Task: estimate the HSE result for PdPtSe4 [Pca21].
Answer: calculated electronic band gap 0.0 eV

Task: estimate the mBEEF result for La2Rh4GaAl3 [P-4m2].
Answer: calculated electronic band gap 0.0 eV

Task: estimate the HSE result for Bi3S3ScTe3 [Pm].
Answer: calculated electronic band gap 1.5 eV

Task: estimate the evGW0@r2SCAN result for BaK2GeSSe3 [P1] (on the lattice of BaAg2GeSSe3).
Answer: calculated electronic band gap 3.2 eV